First-principles data

amorphous InGaZnO4 generated with a cooling rate of 270 K/ps, In atom (bonded to 5 O; 3.76 Å from the defect) at interstitial H (charge -1; as H on metal; nearest metals Ga at 1.6 Å, Ga at 2.2 Å, In at 2.2 Å, Ga at 2.8 Å and Zn at 3.0 Å) by r2SCAN meta-GGA (remark: such values missed their lab check, which had only other elements; a learned potential made the glass; usually not the lowest form at this charge) → C_Q(¹¹⁵In) -164 MHz, η (EFG) 0.32